* amorphous In-Ga-O with In:Ga = 2:1, Ga atom (bonded to 4 O; to 5 O without the defect; 2.43 Å from the defect) at interstitial H (charge -1; as a hydroxyl; nearest metals Ga at 2.4 Å, In at 2.5 Å, In at 2.6 Å, In at 2.6 Å and In at 2.9 Å): LAK on r²SCAN geometries (remark: such values missed their lab check; a learned potential made the glass; it may ionize in a larger cell; metals trap two of the electrons, and in HSE06 such forms are almost never as stable as charge +1) ⁷¹Ga QCC (C_Q) -22.8 MHz
* monoclinic zirconia (P2₁/c, no. 14), Mn atom occupying a Zr lattice site, charge +1, spin 2, about C1 symmetry, nucleus: Zr with 7 O at 2.04 to 2.28 Å, 3.14 Å from the atom with the most spin: DD-PBE0 on HSE06 geometries atomic spin population (Voronoi partitioning) 0.001 electrons
* α-cristobalite SiO₂(101) slab bearing 4.9 single silanols (≡Si-OH) per square nanometer of surface, those unreacted O-H bonds that were held in place (5 per cell) around the step O-H* + Ru(EtCp)(dmpd) → O-Ru(dmpd)* + EtCpH (dmpd = 2,4-dimethylpentadienyl), cell area 1.6 nm²: finite-field PBEsol (remark: not checked against measurements; the product may have lower forms; each bond is taken as a local mode) sum of the infrared intensities of their stretching vibrations after the step, for light polarized along the surface normal 36 km/mol
* the product complex of the gas-phase abstraction ReF6 + CH3 → ReF5 + CH3F, triplet: r²SCAN-D4//ωB97X-D3(BJ) (ωB97X-V for some structures) (remark: not checked against measurements; strong spin-orbit coupling is left out) ΔH(298 K) relative to separated reactants -104.6 kJ mol⁻¹